Simulation summary

K2Ni(H2P2O7)2·2H2O (P-1)
functional: r2SCAN+U
electron effective mass m$_e$* at 9° from a: 30 mₑ